DFT results

one Ne atom on free-standing monolayer h-BN with a triangular nine-atom hole (six B and three N) whose 9 rim atoms each carry one H (at the transition state for passing through) was studied in r2SCAN+rVV10, where its harmonic frequency of the adsorbate's highest mode (frozen substrate) equals 148 1/cm.